[r²SCAN+rVV10 on rev-vdW-DF2 geometries] bare WC(0001), ending in W, ordered monolayer of the amine C18H39N (R-NH2 → RNH2*, R = octadecyl), 3.9 molecules per nm², 2 per cell (remark: this kind of calculation missed its lab check; such changes were mostly too negative): Φ_coated − Φ_uncoated = -2.68 eV
[r²SCAN ΔSCF on r²SCAN+rVV10 geometries] clean MgO(100), O atom (bonded to C and Al, and to Mg of the surface) of intact adsorbed AlMe2(OiPr), adsorbed at an areal density of 0.71/nm² (remark: its lab check passed, but had no case like this): O 1s binding energy (referenced to the vacuum level of the adsorbate-free surface, calibrated to one measured line) = 535.64 eV, oxygen 1s core-electron binding energy shift (ΔCEBE) from the same level in the substrate = 1.77 eV, O 1s CLS in the initial-state approximation, relative to the substrate peak = 1.18 eV, final-state contribution to the O 1s core-level shift relative to the substrate peak = 0.59 eV
[HSE06 on r²SCAN geometries] low-density a-InGaZnO4 model with ρ = 5.53 g·cm⁻³, O vacancy holding one H (charge 0; as H on metal; the missing O was bonded to 4 In; nearest metals In at 2.2 Å, In at 2.3 Å, In at 2.6 Å, In at 2.7 Å and Ga at 3.6 Å) (remark: not checked against measurements; a learned potential made the glass; this form is never the stable one in HSE06): standard deviation of the complete electron paramagnetic resonance line shape from hyperfine coupling to indium, gallium and hydrogen nuclei = 684.9 mT, standard deviation of the full EPR spectrum due to In, Ga and H hyperfine splittings excluding the largest-contributing nucleus = 36.2 mT, normalized participation ratio of the spin density (~170-atom cell) = 0.022
[r²SCAN+rVV10] α-cristobalite SiO2(101) with 4.9 single silanols per nm², band of the O-H stretch of hydrogen-bonded OH bonded to Hf and Si (one mode per cell) at the reacting site before the step O-HfCl3* + glycol → O-HfCl2(OCH2CH2OH)* + HCl (earlier: HfCl4 binds at O-H and loses Cl as HCl), 1.6 nm² cell (remark: not checked against measurements): IR intensity per cell with the field normal to the surface = 0.1 km/mol
[DFT-r2SCAN] amorphous Ga-Zn oxide (Ga:Zn = 1:1), Ga atom (bonded to 4 O; 3.31 Å from the defect) at interstitial H (charge -1; as H on metal; nearest metals Zn at 1.7 Å, Zn at 1.7 Å, Zn at 2.8 Å, Zn at 3.1 Å and Ga at 3.2 Å) (remark: such values missed their lab check; a learned potential made the glass; usually not the lowest form at this charge): ⁷¹Ga QCC (C_Q) = -4.5 MHz, EFG tensor asymmetry = 0.66
[r²SCAN+rVV10] AbbA CbA-stacked PtSSe/GaS heterobilayer with PtSSe on top (S-Pt-Se from the bottom), stacking order: bottom → top, anions: uppercase, in-plane lattices: strained to match (remark: not checked against measurements): ΔE vs. AbbA BaC stacking = -3.85 meV per unit cell, d_int (distance between the layers' facing atomic planes) = 2.991 Å, out-of-plane potential difference (top minus bottom, in vacuum) = 521.1 mV, wavenumber of the rigid-layer shear mode = 18.3 cm^-1, rigid-layer breathing mode frequency = 26.6 cm^-1, bottom-to-top interlayer electron transfer Δn = 6.17 ×10¹² cm⁻²
[harmonic transition-state theory on r²SCAN+rVV10//rev-vdW-DF2] AlCl2I* → AlCl2* + I* step on a η2-CuAl(001) slab with Al/Cu termination, Miller indices referred to axes b < c < a (remark: the same calculation in rev-vdW-DF2 missed its lab check on barriers): log10(kf/s⁻¹) at 200 °C = 8.3, log10(kf/s⁻¹) at 300 °C = 9.1, log10(kf/s⁻¹) at 400 °C = 9.7, log10 of the backward rate constant in site⁻¹ s⁻¹ at 300 °C and unit coverages = 9.5, log₁₀ of the surface reaction probability per collision from the gas phase at 300 °C = 0.0
[transition-state theory on r²SCAN+rVV10] single gold adatom at the B-type step edge, with its triangular microfacet, on iridium (111) (remark: this method missed its lab check on barriers; the program warned about an electronic state): single-path rate of adatom descent at the step via the hopping mechanism at 25 °C = 3.5e+07 s⁻¹, single-path rate of adatom descent at the step via the hopping mechanism at 100 °C = 2.8e+08 s⁻¹, single-path rate of adatom descent at the step via the hopping mechanism at 250 °C = 3.1e+09 s⁻¹, single-path rate of adatom descent at the step via the hopping mechanism at 400 °C = 1.2e+10 s⁻¹